Simulation summary

formula & space group & case & functional & remark & surface energy [J/m2] \\
\hline
Al$_{4}$Gd & Imma & (305) facet & r²SCAN & - & 1.3 \\
Mg2TiO4 & P4122 & (103) surface & r²SCAN & may be polar & 1.6 \\